Computed values

orthorhombic GaSe₃Y₄ in Cmcm by r²SCAN => bulk modulus 80 GPa
trigonal Hg₂Sn in P3̄m1 by r2SCAN+rVV10 => volume 24.9 Å³/atom